r2SCAN + SOC gives Mo2InCuO8 [C2/c] (remark: The undoped crystal's own electrons and holes change the coefficient by 10 μV/K or more up to 10¹⁹ per cm³ at 600 K and up to 10²⁰ at 900 K, and the second set's often at heavier doping and lower temperature too. Those values, of which some even have their sign reversed, hang on the gap, and on giving electrons and holes the same relaxation time. r2SCAN usually makes a gap too narrow. HSE06 gives these bands a gap of 1.18 eV) a S (undoped, τ ∝ 1/DOS, 300 K) of -480 uV/K, a S (undoped, τ ∝ 1/DOS, 600 K) of -299 uV/K and a S (undoped, τ ∝ 1/DOS, 900 K) of -216 uV/K.